Q: What does r²SCAN-D4//ωB97X-D3(BJ) give for the formation of the SrI⁺/I⁻ ion pair in electron collisions with free SrI2 molecules (remark: not checked against measurements)?
A: The thermochemical threshold energy at 0 K is 6.22 eV.

Q: What does LDA on r²SCAN+rVV10 geometries give for a free-standing (001) film of 6 cation layers cut from polar orthorhombic (Pca21) HfO2 (polar axis c, 1×2 cell, with 2 × (OH⁻ added on the positive face and H⁺ added on the negative face), doped with 2 In for Hf and 1 O vacancy per 52 Å² cell, dopants in the outermost cation layer at the polarization's positive face) (remark: not checked against measurements; includes a lasting rearrangement of the host; sensitive to the arrangement of H)?
A: The change on doping in the vacuum-level step (polarization's positive face minus polarization's negative face) is 0.67 eV.

Task: estimate the r²SCAN on r²SCAN+rVV10 geometries result for a surface O atom (bonded to H and Si, and to Sn of the adsorbate; 0.3 Å below the adsorbate-free surface's top heavy atom; one of 2 alike) beside intact adsorbed SnF4 on α-cristobalite SiO2 (101) with silanol number αOH = 4.9 nm⁻² (single silanols) (0.61 nm⁻² coverage).
Answer: Bader charge of O (ground state) -1.45 e, Bader charge of O (with the core hole, counting its charge) -1.02 e and range of the initial-state O 1s shifts over the like atoms (highest less lowest) 0.15 eV

Q: What does HSE06 on r²SCAN geometries give for a Zn atom (with a share of the trapped electrons; neighbours O at 2.01, 2.02, 2.20 and 2.35 Å; nearest metal Zn at 2.38 Å; 4.31 Å from the defect) at interstitial H (charge -1; as a hydroxyl; nearest metals Zn at 2.5 Å, Ga at 2.7 Å, Zn at 2.7 Å, In at 2.8 Å and Zn at 2.8 Å) in am-InGaZnO4 (remark: such values missed their lab check; a learned potential made the glass; metals trap two of the electrons, and in HSE06 such forms are almost never as stable as charge +1; includes a lasting rearrangement of the glass)?
A: The quadrupole coupling C_Q of ⁶⁷Zn is 17.3 MHz and the field-gradient asymmetry η is 0.23.

Q: What does hybrid DFT (HSE06) give for Zr-site Mo in free-standing 1T-ZrS2 single layer (remark: a lower bound, as the guest's own compounds aren't counted; not checked against measurements)?
A: The formation energy when neutral (Zr-rich, with Mo from bcc Mo) is 4.03 eV and the formation energy when neutral (S-rich, with Mo from bcc Mo) is -1.27 eV.

Q: What does r²SCAN on HSE06 geometries give for an oxygen–nitrogen defect pair (O(i)–N(i)) in diamond cubic silicon (space group Fd-3m) (charge 0, spin 1/2, about Cs symmetry, nucleus: O with 2 Si at 1.64 to 1.66 Å, part of the defect, 2.87 Å from the atom with the most spin) (remark: this charge is never the stable one)?
A: The quadrupole coupling eQVzz/h of ¹⁷O is -4.72 MHz and the net spin on the atom (in its Voronoi cell) is 0.014 electrons.

Q: What does PBEsol ΔSCF on r²SCAN+rVV10 geometries give for a surface Zr atom (bonded to 6 O, and to Cl of the adsorbate; 1.3 Å below the adsorbate-free surface's top heavy atom) beside reacted HCl (split into Cl (on Zr) and H (on O)) on clean m-ZrO2(-111) (0.75 nm⁻² coverage) (remark: its lab check passed, but had no case like this; other products may be lower; less sure for a transition metal in a compound)?
A: The core-level Zr 3d5/2 binding-energy shift (relative to the substrate's own line) is 0.06 eV.

Q: What does DFT (r2SCAN) give for the Ia-3 phase of In2O3 with zirconium incorporated at 3.12% of its indium sites (9.5×10²⁰ dopants per cm³) (ordered neutral dopants, site CN = 6 (O neighbors), undoped-host lattice (r2SCAN), site sym. 2, w/o SOC) (remark: not checked against measurements; another form is close in energy, and other methods may prefer it)?
A: The number of free electrons per dopant is 1.

Task: estimate the r²SCAN ΔSCF on HSE06 geometries result for a Si atom (bonded to 3 Si at 2.37 to 2.38 Å; 0.0 Å from the defect's centre; 0.3 Å into the Si from the Si/SiO2 interface at the channel's lower face) at a Si dangling bond (backed by three Si) (charge -1; 0.3 Å into the Si from the Si/SiO2 interface at the channel's lower face) in a stack of Al2O3/SiO2 on Si(001) (remark: atoms' shifts narrowly missed their lab check; one small model of the interface; the frozen core made Si's shifts 12% too large in test molecules).
Answer: core-level Si 2p binding-energy shift (relative to the mean line inside the Si without the defect) -1.48 eV

Q: What does ωB97M-V//ωB97X-D3(BJ) give for the gas-phase dissociative ionization e⁻ + Pd(allyl)(OH) → Pd(OH) + allyl⁺ + 2 e⁻ (remark: not checked against measurements; unsure, as CCSD(T) disagrees)?
A: The thermochemical threshold energy at 0 K is 10.52 eV.

Q: What does DFT (r2SCAN) give for La-doped wurtzite Ga0.75Sc0.25N with La on 12.5% of cation sites (σ = 0, monodomain, single SQS configuration, Ga30Sc12La6N48) (remark: not checked against measurements)?
A: The piezoelectric constant e33 is 1.78 C/m², the piezoelectric constant e31 is -0.56 C/m², the piezoelectric constant e15 is -0.35 C/m² and the piezoelectric constant e31,f of a clamped film is -1.49 C/m².

Q: What does r²SCAN+rVV10 give for the etch step *NH + HCl(g) → Cl (on 1 Ti) + *NH-H (HCl splitting its H-Cl bond; once the site has reacted with 1 HCl) on bare TiN(100) surface (in-plane supercell area: 1.16 nm2) (remark: not checked against measurements)?
A: The adsorption energy before reaction (negative if bound) is -0.63 eV and the reaction energy (from the separated reactants to the product) is -0.56 eV.

Q: What does PBE0-D3(BJ)//ωB97X-D3(BJ) give for the gas-phase ion-pair formation e⁻ + InMe3(NHMe2) → InMe3⁻ + HNMe2⁺ + e⁻ (remark: not checked against measurements)?
A: The thermochemical threshold energy at 0 K is 8.56 eV.

Q: What does CCSD(T)//PBE0-D3(BJ) give for the gas-phase reaction PdCp(allyl) + H2O → Pd(allyl)(OH) + CpH (remark: not checked against measurements; the saddle lies below the separated products; the barrier from the reactants' complex may be much higher)?
A: The activation enthalpy at 298 K (one step, from separated reactants) is 79.0 kJ/mol.

Q: What does DFT (r2SCAN) give for tin replacing hafnium in baddeleyite-type hafnium oxide (uncharged)?
A: The distance from Sn to O (the 7th nearest O) is 2.35 Å and the stretching force constant between Sn and O (the 7th nearest O) is -1.3 eV/Å².

Q: What does optB88-vdW//rev-vdW-DF2 give for the Langmuir–Hinshelwood reaction between MoO2Cl2* and H* giving MoO2Cl* and HCl* on Mo/N-terminated beta-Mo2N(001) (remark: the same calculation in rev-vdW-DF2 missed its lab check; probably too high; only an estimate, as no saddle converged)?
A: The activation barrier from the separately adsorbed reactants is 2.42 eV.

Q: What does transition-state theory on optB88-vdW//r²SCAN+rVV10 give for the reaction Ru(tmm)(CO)2* + H2 → Ru(tmm)(CO)(H2)* + CO on AlN(0001), with NH2 on three in four of the top Al atoms and NH3 on the rest, carrying the product of Ru(tmm)(CO)3 → Ru(tmm)(CO)2* + CO (1.00 nm² cell, gas at 10 Pa) (remark: not checked against measurements; the adsorbed and transition states count from slightly different forms of the surface; the polar slab has an unscreened field; the precursor's own reaction is doubtful; the reference surface relaxed to a lower form; with estimated vibrations)?
A: The log10 of the rate constant of the reaction from the adsorbed state in s⁻¹ (250 °C) is -9.1.

Task: estimate the DFT (r2SCAN) result for a free-standing [110] NW (diameter 0.62 nm) of tetragonal copper dialuminide (CuAl2) (space group I4/mcm) (18 atoms/cell, cell formula Al12Cu6) (remark: this method missed its lab check on elements' work functions; magnetic here, unlike the bulk, perhaps spuriously).
Answer: work function 4.25 eV

Q: What does r²SCAN+rVV10//rev-vdW-DF2 give for Mo(PF)F adsorbed on Mo(110) (remark: the same calculation in rev-vdW-DF2 missed its lab check)?
A: The formation energy (against Mo(s), HF(g), PH3(g) and H2(g)) is -3.42 eV.

Q: What does r²SCAN-D4//ωB97X-D3(BJ) give for the reaction PdO(OH)(g) → Pd(OH)(g) + O(g) (remark: not checked against measurements)?
A: The bond dissociation energy at 0 K is 3.49 eV.

Task: estimate the rev-vdW-DF2 with spin-orbit coupling result for a 4-layer MoS2 slab in the AbA CaC AbA BaB configuration (registry given bottom first, anions in caps) (remark: not checked against measurements).
Answer: share of the conduction band minimum on layer 1 from the bottom 14 %, share of the conduction band minimum on layer 2 from the bottom 45 %, share of the conduction band minimum on layer 3 from the bottom 31 % and share of the conduction band minimum on layer 4 from the bottom 10 %

Q: What does harmonic transition-state theory on rev-vdW-DF2 give for the step from cyclo[C(CHCH)CHCHCHCHCH]* and O* (initial state) to cyclo[C(CHC)CHCHCHCHCH]* and OH* (final state) on the Ru(10-15) facet (remark: this method missed its lab check on barriers)?
A: The log10 of the forward rate constant in s⁻¹ (200 °C, per site at unit coverages) is 0.9, the log10 of the forward rate constant in s⁻¹ (300 °C, per site at unit coverages) is 3.0, the log10 of the forward rate constant in s⁻¹ (400 °C, per site at unit coverages) is 4.5 and the log10 of the backward rate constant in s⁻¹ (300 °C, per site at unit coverages) is 1.4.

Q: What does rev-vdW-DF2 give for the formation of RuCl3* and SiClI3* from RuCl4* and SiI3* on the Ru/Si-terminated (110) facet of CsCl-structured RuSi (remark: this method puts whole depositions too far uphill)?
A: The reaction energy (each species adsorbed separately) is 1.24 eV.

Task: estimate the r²SCAN+rVV10 result for the reaction N (adatom) + As (top layer) → N (top layer) + As (adatom) (an adatom's exchange into the top layer) on clean AlAs(110) (1.36 nm² cell) (remark: not checked against measurements).
Answer: reaction energy -1.21 eV and reaction energy (to the product, at the best site found) -1.41 eV

Q: What does HSE06 on r²SCAN geometries give for a Ga atom (neighbours O at 1.84, 1.85 and 1.87 Å; nearest metal Ga at 2.73 Å; 1.8 Å from the defect) with the most spin in its sphere at an O vacancy holding one H (charge 0; as H on metal; the missing O was bonded to 3 Ga; nearest metals Ga at 1.7 Å, Ga at 1.8 Å, Ga at 1.9 Å, Ga at 3.3 Å and Ga at 3.3 Å) in am-Ga2O3 (remark: not checked against measurements; a learned potential made the glass; this method's Ga and In couplings were 30 to 70% too small in two measured radicals; the isotropic part lacks core polarization; this form is never the stable one in HSE06)?
A: The isotropic ⁶⁹Ga hyperfine coupling is 2867 MHz, the principal ⁶⁹Ga hyperfine value (smallest in size) is 2787 MHz, the principal ⁶⁹Ga hyperfine value (middle in size) is 2790 MHz and the principal ⁶⁹Ga hyperfine value (largest in size) is 3025 MHz.

Q: What does harmonic transition-state theory on r²SCAN+rVV10//rev-vdW-DF2 give for the loss of one F atom from adsorbed PF2 to the Ni/Si-terminated NiSi(111) surface, leaving PF* and F* (remark: the same calculation in rev-vdW-DF2 missed its lab check on barriers; the surface itself rearranges)?
A: The log10 of the forward rate constant in s⁻¹ (200 °C) is 8.4, the log10 of the forward rate constant in s⁻¹ (300 °C) is 9.1, the log10 of the forward rate constant in s⁻¹ (400 °C) is 9.6 and the log10 of the backward rate constant in s⁻¹ (300 °C, per site at unit coverages) is -4.8.

Task: estimate the r²SCAN+rVV10 result for Pca2₁ ZrO2 with 6.25% Ce on the cation sites ((111) epitaxial film, biaxial strain of +2%, alloy modelled by one Zr30Ce2O64 SQS, spatially uniform switching by oxygen transit through the metal planes, via Pbcm).
Answer: mean travel of the anions relative to the cations 0.782 Å and effective charge of an anion over its travel -2.03 e

Q: What does r²SCAN + Boltzmann transport with a constant mean free path give for orthorhombic La3Sn7 (space group Cmmm) (at the r2SCAN equilibrium geometry, lattice constants ordered a < c < b) (remark: this method missed its lab check; the bands' parts of the mean Hall coefficient nearly cancel, so unequal scattering could change even its sign)?
A: The apparent carrier density from the size of the mean Hall coefficient at 295 K is 2.94 ×10²² cm⁻³ and the Hall mobility at 295 K per nm of mean free path is 0.877 cm²/(V s).

Task: estimate the r²SCAN+rVV10 result for the H2Se adsorption complex on clean Rh(111) (adsorbed without dissociation, 1.01/nm²) (remark: this method missed its lab check; at best metastable, as a reacted form is lower in r2SCAN+rVV10).
Answer: adsorption energy (negative if bound) -1.25 eV

Task: estimate the transition-state theory on rev-vdW-DF2//r²SCAN+rVV10 result for the ligand transfer F* + SiCl3(CH3) → Cl* + SiFCl2(CH3), which hands Cl to a top Al atom (originally bonded to 3 O and 3 F) on surface-fluorinated α-Al2O3(0001), 15.3 F nm⁻² (in-plane supercell area: 1.37 nm2) (remark: r2SCAN+rVV10 missed its lab check on barriers; a higher saddle may lie on the way; a surface atom is also pulled from its site).
Answer: log10 of the rate of crossing the barrier in s⁻¹ (from the gas at 1 Torr, per free site, 150 °C) -28.8, log10 of the rate of crossing the barrier in s⁻¹ (from the gas at 1 Torr, per free site, 250 °C) -23.0, log10 of the rate of crossing the barrier in s⁻¹ (from the gas at 1 Torr, per free site, 350 °C) -19.0, log10 of the rate constant of crossing the barrier in s⁻¹ (from the adsorbed state, 150 °C) -20.3, log10 of the rate constant of crossing the barrier in s⁻¹ (from the adsorbed state, 250 °C) -14.0 and log10 of the rate constant of crossing the barrier in s⁻¹ (from the adsorbed state, 350 °C) -9.8

Task: estimate the RPBE on r²SCAN geometries result for a titanium interstitial defect in cubic zirconium nitride (ZrN) (space group Fm-3m) (remark: not checked against measurements).
Answer: solution energy (against bulk Ti) 8.00 eV

Task: estimate the PBE0-D3(BJ) result for gaseous SnH3(tBu).
Answer: dipole moment 0.97 D, HOMO energy -7.24 eV, theoretical HOMO-LUMO gap 6.93 eV, zero-point energy 369.2 kJ/mol, standard entropy at 298 K 368 J/(mol K) and harmonic wavenumber of the strongest infrared band 1917 cm-1